## VC (Fm-3m), interstitial F atom, kick-out configuration with F on the C site, in equilibrium with 1 bar HF and 1 bar H₂, provided no compound precipitates
r2SCAN+rVV10 on rescaled r2SCAN geometries results
remark: not checked against measurements; run without spin, though r2SCAN would give the crystal moments
log10 of the solubility in F atoms per host atom (100 °C): -39.9
log10 of the solubility in F atoms per host atom (400 °C): -23.8
log10 of the solubility in F atoms per host atom (800 °C): -16.3